Simulation summary

methylated a-SiO₂ (SiOCH model) with 2.8 Si-CH₃ and 1.4 OH per nm², reaction BuNH2 → C4H10N* + H* (by N-H scission, opening one of the surface's Si-O bonds; BuNH2 = butylamine), 1.45 nm² supercell
functional: r²SCAN+rVV10
remark: one patch of a glass that a learned potential made; the slab may have a lower form
d_TS(H–O) of the bond formed in the reaction: 1.70 Å
d_TS(N–Si) of the bond formed in the reaction: 1.90 Å
d_TS(N–H) of the bond cleaved in the reaction: 1.04 Å
d_TS(O–Si) of the bond cleaved in the reaction: 2.45 Å
TS imaginary frequency (lower bound): 152 cm⁻¹